monoclinic HfO2 in P21/c, Ba on Hf's site next to Mg on Hf's site by DFT-r2SCAN -> metastable ε(4-/3-) − E_v 1.95 eV